Simulation summary

- C20H12FeN8Pd [P-1], electrons as charge carriers: HSE06 + SOC (remark: The electrons are so heavy that they may hop rather than move in bands, which the calculation assumes) thermopower at 900 K for a doping level of 1e+18 cm⁻³ -741 μV/K, thermopower at 900 K for a doping level of 1e+19 cm⁻³ -543 μV/K, thermopower at 900 K for a doping level of 1e+20 cm⁻³ -343 μV/K, thermopower at 900 K for a doping level of 1e+21 cm⁻³ -131 μV/K
- NaLiY2F8 [Cmcm], electrons: r2SCAN + SOC thermopower at 900 K for a doping level of 1e+18 cm⁻³ -585 μV/K, thermopower at 900 K for a doping level of 1e+19 cm⁻³ -388 μV/K, thermopower at 900 K for a doping level of 1e+20 cm⁻³ -200 μV/K, thermopower at 900 K for a doping level of 1e+21 cm⁻³ -72 μV/K
- Ca2HfN4Zr [P2/m], electrons as charge carriers: r2SCAN + SOC (remark: The undoped crystal's own electrons and holes change the coefficient by 10 μV/K or more up to 10¹⁸ per cm³ at 900 K, and the second set's often at heavier doping and lower temperature too. Those values hang on the gap, and on giving electrons and holes the same relaxation time. r2SCAN usually makes a gap too narrow. HSE06 gives these bands a gap of 1.37 eV) thermopower at 900 K for a doping level of 1e+18 cm⁻³ -475 μV/K, thermopower at 900 K for a doping level of 1e+19 cm⁻³ -418 μV/K, thermopower at 900 K for a doping level of 1e+20 cm⁻³ -229 μV/K, thermopower at 900 K for a doping level of 1e+21 cm⁻³ -81 μV/K
- ErRbS2 [R-3m], p-type conduction: hybrid DFT (HSE06) thermopower at 900 K for a doping level of 1e+18 cm⁻³ 710 μV/K, thermopower at 900 K for a doping level of 1e+19 cm⁻³ 512 μV/K, thermopower at 900 K for a doping level of 1e+20 cm⁻³ 316 μV/K, thermopower at 900 K for a doping level of 1e+21 cm⁻³ 144 μV/K
- SrY2Si3O10 [P-1], holes: HSE06 + SOC (remark: The holes are so heavy that they may hop rather than move in bands, which the calculation assumes) thermopower at 900 K for a doping level of 1e+18 cm⁻³ 821 μV/K, thermopower at 900 K for a doping level of 1e+19 cm⁻³ 622 μV/K, thermopower at 900 K for a doping level of 1e+20 cm⁻³ 424 μV/K, thermopower at 900 K for a doping level of 1e+21 cm⁻³ 228 μV/K
- B3CsO5 [P212121], p-type conduction: r2SCAN + SOC (remark: The holes are so heavy that they may hop rather than move in bands, which the calculation assumes) thermopower at 900 K for a doping level of 1e+18 cm⁻³ 844 μV/K, thermopower at 900 K for a doping level of 1e+19 cm⁻³ 646 μV/K, thermopower at 900 K for a doping level of 1e+20 cm⁻³ 447 μV/K, thermopower at 900 K for a doping level of 1e+21 cm⁻³ 249 μV/K
- InPS4 [I-4], electrons as charge carriers: HSE06 + SOC thermopower at 900 K for a doping level of 1e+18 cm⁻³ -691 μV/K, thermopower at 900 K for a doping level of 1e+19 cm⁻³ -494 μV/K, thermopower at 900 K for a doping level of 1e+20 cm⁻³ -306 μV/K, thermopower at 900 K for a doping level of 1e+21 cm⁻³ -150 μV/K
- DyS2Tl [R-3m], p-type conduction: r2SCAN + SOC thermopower at 900 K for a doping level of 1e+18 cm⁻³ 524 μV/K, thermopower at 900 K for a doping level of 1e+19 cm⁻³ 329 μV/K, thermopower at 900 K for a doping level of 1e+20 cm⁻³ 152 μV/K